DFT results

RPBE run on RhCo4Ag in P-6, +4.5% biaxial strain in the (10-10) plane, other dimensions held finished: magnetic moment per atom = 1.38 μ_B/atom
PBE+U run on Ba5V2BiO10 in Cm finished: magnetic moment per atom = 0.17 μ_B/atom